According to r2SCAN with spin-orbit coupling, ordered In0.75Ga0.25Sb [P-43m, No. 215] has an E_inv (r2SCAN, negative for inverted bands) of -0.10 eV. At the r2SCAN with spin-orbit coupling level, Ba5Bi2O2 [P4/mmm, No. 123] shows an E_inv (r2SCAN, negative for inverted bands) of 0.01 eV. At the r2SCAN with spin-orbit coupling level, BeCu2GeTe4 [I-4, No. 82] shows an E_inv (r2SCAN, negative for inverted bands) of 0.29 eV. According to r2SCAN with spin-orbit coupling, zinc blende BiGa has an E_inv (r2SCAN, negative for inverted bands) of -2.05 eV. According to r2SCAN with spin-orbit coupling, Pb6Te5 [C2/m, No. 12] has an E_inv (r2SCAN, negative for inverted bands) of -0.27 eV. According to r2SCAN with spin-orbit coupling, MgTa2N3 [P63/mcm] has an E_inv (r2SCAN, negative for inverted bands) of -0.28 eV. According to r2SCAN with spin-orbit coupling, ordered GaSb0.125As0.875 [F-43m, No. 216] has an E_inv (r2SCAN, negative for inverted bands) of 0.48 eV. According to r2SCAN with spin-orbit coupling, AsTi [P63/mmc, No. 194] has an E_inv (r2SCAN, negative for inverted bands) of -2.96 eV.